* a-In-Ga-O (cation ratio In:Ga = 1:1), O atom (neighbours In at 2.06 Å (which has 5 O), In at 2.08 Å (6 O), In at 2.14 Å (6 O)), defect-free, quenched sample 4, 1 eV broadening, energy scale calibrated to ZnO's measured peak: r²SCAN with half a core hole (remark: not checked against measurements; a learned potential made the glass) O K-edge XANES peak height (absolute cross section, peak 1 of 4) 1.15 Mb, O K-edge absorption cross section at the 2nd of 4 peaks 0.92 Mb, oxygen K-edge X-ray absorption cross section at peak 3 of 4 1.00 Mb, O K-edge absorption cross section at the 4th of 4 peaks 0.45 Mb
* InGaZnO$_4$ in the amorphous state, O atom (neighbours Zn at 2.02 Å (which has 4 O), In at 2.13 Å (5 O), In at 2.14 Å (6 O), In at 2.27 Å (6 O)), defect-free, quenched sample 2, 1 eV broadening, energy scale calibrated to ZnO's measured peak: r²SCAN with a full core hole (remark: not checked against measurements; a learned potential made the glass) O K-edge XANES peak height (absolute cross section, peak 1 of 5) 1.01 Mb, O K-edge absorption cross section at the 2nd of 5 peaks 0.83 Mb, oxygen K-edge X-ray absorption cross section at peak 3 of 5 0.97 Mb, O K-edge absorption cross section at the 4th of 5 peaks 0.41 Mb, O K-edge absorption cross section at the 5th of 5 peaks 0.35 Mb
* In$_2$O$_3$ in the amorphous state, O atom (neighbours In at 2.08 Å (which has 5 O), In at 2.13 Å (5 O), In at 2.38 Å (6 O), In at 2.64 Å (6 O); 3.89 Å from the defect) at an O vacancy (charge 0; the missing O was bonded to 4 In; nearest metals In at 1.8 Å, In at 2.2 Å, In at 2.9 Å, In at 3.0 Å and In at 3.1 Å), 1 eV broadening, energy scale calibrated to ZnO's measured peak: LAK with a full core hole on r²SCAN geometries (remark: not checked against measurements; a learned potential made the glass; it may ionize in a larger cell; includes a lasting rearrangement of the glass) O K-edge XANES peak height (absolute cross section, peak 1 of 4) 0.89 Mb, O K-edge absorption cross section at the 2nd of 4 peaks 0.66 Mb, oxygen K-edge X-ray absorption cross section at peak 3 of 4 0.56 Mb, O K-edge absorption cross section at the 4th of 4 peaks 0.40 Mb
* amorphous phase of In-Ga-Zn-O with 5:1:3 cation stoichiometry, O atom (neighbours Zn at 1.98 Å (which has 4 O), In at 2.12 Å (5 O), In at 2.17 Å (5 O), In at 2.26 Å (6 O)), defect-free, quenched sample 4, 1 eV broadening, energy scale calibrated to ZnO's measured peak: r²SCAN with a full core hole (remark: not checked against measurements; a learned potential made the glass) O K-edge XANES peak height (absolute cross section, peak 1 of 3) 1.14 Mb, O K-edge absorption cross section at the 2nd of 3 peaks 0.64 Mb, oxygen K-edge X-ray absorption cross section at peak 3 of 3 0.66 Mb
* amorphous In-Ga-Zn oxide (In:Ga:Zn = 4:2:3), O atom (neighbours Ga at 1.81 Å (which has 4 O), Ga at 1.85 Å (4 O), Zn at 2.13 Å (4 O), In at 2.35 Å (6 O); 3.1 Å from the defect) at an O vacancy (charge +2; the missing O was bonded to 1 In, 1 Ga and 2 Zn; nearest metals Zn at 2.3 Å, Zn at 2.3 Å, Ga at 2.9 Å, Ga at 3.2 Å and In at 3.7 Å), 1 eV broadening, energy scale calibrated to ZnO's measured peak: LAK with a full core hole on r²SCAN geometries (remark: not checked against measurements; a learned potential made the glass; includes a lasting rearrangement of the glass) O K-edge XANES peak height (absolute cross section, peak 1 of 2) 1.26 Mb, O K-edge absorption cross section at the 2nd of 2 peaks 0.54 Mb
* a-In-Zn-O (cation ratio In:Zn = 1:1), O atom (neighbours Zn at 1.95 Å (which has 4 O), Zn at 2.04 Å (4 O), In at 2.21 Å (5 O), In at 2.23 Å (6 O)), defect-free, quenched sample 3, 1 eV broadening, energy scale calibrated to ZnO's measured peak: LAK with a full core hole on r²SCAN geometries (remark: not checked against measurements; a learned potential made the glass) O K-edge XANES peak height (absolute cross section, peak 1 of 4) 1.03 Mb, O K-edge absorption cross section at the 2nd of 4 peaks 0.83 Mb, oxygen K-edge X-ray absorption cross section at peak 3 of 4 0.80 Mb, O K-edge absorption cross section at the 4th of 4 peaks 0.39 Mb
* amorphous phase of In-Ga-Zn-O with 1:1:4 cation stoichiometry, O atom (neighbours Ga at 1.90 Å (which has 4 O), Zn at 2.02 Å (5 O), Zn at 2.07 Å (4 O), Zn at 2.10 Å (5 O); 3.96 Å from the defect) at an O vacancy (charge 0; the missing O was bonded to 1 In, 1 Ga and 1 Zn; nearest metals Ga at 1.4 Å, Zn at 1.5 Å, In at 2.8 Å, Ga at 3.3 Å and Zn at 3.5 Å), 1 eV broadening, energy scale calibrated to ZnO's measured peak: r²SCAN with a full core hole (remark: not checked against measurements; a learned potential made the glass) O K-edge XANES peak height (absolute cross section, peak 1 of 3) 1.13 Mb, O K-edge absorption cross section at the 2nd of 3 peaks 0.81 Mb, oxygen K-edge X-ray absorption cross section at peak 3 of 3 0.52 Mb
* amorphous phase of In-Ga-Zn-O with 4:1:1 cation stoichiometry, O atom (neighbours In at 2.05 Å (which has 5 O), In at 2.07 Å (5 O), In at 2.14 Å (4 O); 2.44 Å from the defect) at an O vacancy (charge 0; the missing O was bonded to 4 In; nearest metals In at 1.6 Å, In at 2.0 Å, In at 2.2 Å, In at 2.6 Å and Ga at 3.7 Å), 1 eV broadening, energy scale calibrated to ZnO's measured peak: r²SCAN with half a core hole (remark: not checked against measurements; a learned potential made the glass; it may ionize in a larger cell) O K-edge XANES peak height (absolute cross section, peak 1 of 5) 1.11 Mb, O K-edge absorption cross section at the 2nd of 5 peaks 0.88 Mb, oxygen K-edge X-ray absorption cross section at peak 3 of 5 0.67 Mb, O K-edge absorption cross section at the 4th of 5 peaks 0.59 Mb, O K-edge absorption cross section at the 5th of 5 peaks 0.42 Mb
* amorphous phase of In-Ga-Zn-O with 5:1:6 cation stoichiometry, O atom (of a hydroxyl; neighbours Zn at 2.06 Å (which has 4 O), Zn at 2.11 Å (4 O), In at 2.25 Å (6 O); H at 1.001 Å; 1.0 Å from the defect) at interstitial H (charge +1; as a hydroxyl; nearest metals Zn at 2.4 Å, Zn at 2.5 Å, In at 2.5 Å, Zn at 2.5 Å and Ga at 2.6 Å), 1 eV broadening, energy scale calibrated to ZnO's measured peak: r²SCAN with a full core hole (remark: not checked against measurements; a learned potential made the glass) O K-edge XANES peak height (absolute cross section, peak 1 of 2) 0.87 Mb, O K-edge absorption cross section at the 2nd of 2 peaks 1.56 Mb
* amorphous In-Ga-Zn oxide (In:Ga:Zn = 1:3:2), O atom (neighbours Zn at 1.96 Å (which has 5 O), Zn at 2.05 Å (5 O), Zn at 2.05 Å (5 O), In at 2.11 Å (6 O)), defect-free, quenched sample 3, 1 eV broadening, energy scale calibrated to ZnO's measured peak: r²SCAN with a full core hole (remark: not checked against measurements; a learned potential made the glass) O K-edge XANES peak height (absolute cross section, peak 1 of 3) 1.13 Mb, O K-edge absorption cross section at the 2nd of 3 peaks 0.59 Mb, oxygen K-edge X-ray absorption cross section at peak 3 of 3 0.76 Mb
* amorphous phase of In-Ga-Zn-O with 3:1:1 cation stoichiometry, O atom (neighbours In at 2.11 Å (which has 6 O), In at 2.13 Å (6 O), In at 2.14 Å (6 O), In at 2.40 Å (6 O)), defect-free, quenched sample 3, 1 eV broadening, energy scale calibrated to ZnO's measured peak: LAK with a full core hole on r²SCAN geometries (remark: not checked against measurements; a learned potential made the glass) O K-edge XANES peak height (absolute cross section, peak 1 of 2) 0.96 Mb, O K-edge absorption cross section at the 2nd of 2 peaks 0.91 Mb
* amorphous phase of In-Ga-Zn-O with 1:2:1 cation stoichiometry, O atom (neighbours Ga at 1.86 Å (which has 5 O), Zn at 1.91 Å (4 O), In at 2.06 Å (5 O); 2.53 Å from the defect) at an O vacancy (charge +2; the missing O was bonded to 1 In and 2 Ga; nearest metals In at 1.8 Å, Ga at 1.9 Å, Ga at 2.2 Å, Ga at 3.5 Å and Zn at 3.7 Å), 1 eV broadening, energy scale calibrated to ZnO's measured peak: r²SCAN with a full core hole (remark: not checked against measurements; a learned potential made the glass; includes a lasting rearrangement of the glass) O K-edge XANES peak height (absolute cross section, peak 1 of 5) 0.81 Mb, O K-edge absorption cross section at the 2nd of 5 peaks 0.69 Mb, oxygen K-edge X-ray absorption cross section at peak 3 of 5 0.69 Mb, O K-edge absorption cross section at the 4th of 5 peaks 0.68 Mb, O K-edge absorption cross section at the 5th of 5 peaks 0.58 Mb